{"formula": "enargite AsCu₃S₄", "case": "manganese dopant on an arsenic site, 1 in 4", "xc": "PBEsol", "electronic DOS in a window of about ±0.4 eV centered on the Fermi energy [states/eV per atom]": 0.236, "spin polarisation in the vicinity of the Fermi level [%]": 26.38, "total spin moment ms of the cell [μB]": 2.005, "largest local spin magnetic moment μ_spin [μB]": 2.023}
{"formula": "trigonal C₄MoTa₂W", "sg": "P3m1, No. 156", "case": "hafnium dopant on a tantalum site (site 1 of 2), 1 in 8", "xc": "optB88-vdW", "electronic DOS in a window of about ±0.4 eV centered on the Fermi energy [states/eV per atom]": 0.507}
{"formula": "Zr3Sn", "sg": "Pm-3m", "xc": "PBEsol", "electronic DOS in a window of about ±0.4 eV centered on the Fermi energy [states/eV per atom]": 1.215}
{"formula": "NiAs-type NiPo", "xc": "AM05", "electronic DOS in a window of about ±0.4 eV centered on the Fermi energy [states/eV per atom]": 0.656}